Simulation summary

When a neutral S-site vacancy (VS) (next to 1 S) in a sheet of AsS2 (cell size N_atoms = 30) is calculated with vdW-DF-C09, the electron affinity is 3.83 eV.
When ordered Mg0.25Cd0.5Zn0.25S (11-20) in R3m (6.0 Å thin film) is calculated with r2SCAN, the electron affinity is 3.59 eV.
When a (100) film of Al2InP2As (thickness t ≈ 8 Å (ordered-cell indices), Sb substitution at the outermost As sites) is calculated with sX-LDA, the electron affinity is 4.30 eV.
When Al2NP (110) in Pmc21 (12.0 Å thin film) is calculated with HISS, the electron affinity is 3.25 eV.
When BiCuSrS3 (010) in P21/m (3.9 Å thin film) is calculated with PBEsol, the electron affinity is 3.08 eV.
When cadmium sulfide (11-20) in R3m (4.1 Å thin film) is calculated with r2SCAN, the electron affinity is 3.67 eV. As measured, CdS (P63mc) has an electron affinity of 4.5 eV.
We ran HISS on the (010) surface of GdTaO4 in P2/c (10.9 Å film) (remark: doubtful: the k-points may have missed a band edge, or a crossing of bands) and found that its electron affinity is 2.72 eV.
When N on the S site (NS) (next to 2 Mo and 1 W) in a sheet of ordered W0.5Mo0.5SSe (substituted fraction x = 1/12) is calculated with r2SCAN+rVV10 (remark: doubtful), the electron affinity is 4.88 eV.
When a (001) film of MgNaRbO2 (thickness t ≈ 9 Å (ordered-cell indices), Cs substitution at the outermost Rb sites) is calculated with rVV10, the electron affinity is 1.93 eV.
We ran r2SCAN+D4 on Zn2CdSe3 (010) in Cc (12.3 Å thin film) and found that its electron affinity is 3.93 eV.
We ran r2SCAN+rVV10 on ZnCaSi (11-20) in P63/mmc (8.4 Å thin film) and found that its electron affinity is 3.35 eV.
When the (001) surface of TeSe in P212121 (16.8 Å film) is calculated with HSE06 (remark: doubtful: this k-mesh is coarse for a metal), the electron affinity is 3.99 eV.
When YAsS (010) in Pnma (7.5 Å thin film) is calculated with PBEsol, the electron affinity is 4.41 eV.
When CaRbCO3F (11-20) in P-6m2 (10.2 Å thin film) is calculated with r2SCAN+D3(BJ)-ATM, the electron affinity is 1.12 eV.
We ran PBEsol on SnPb4SSe4 (11-20) in R3m (8.5 Å thin film) and found that its electron affinity is 3.65 eV.
When HgK2Cl4 (001) in C2/m (6.9 Å thin film) is calculated with r2SCAN, the electron affinity is 2.67 eV.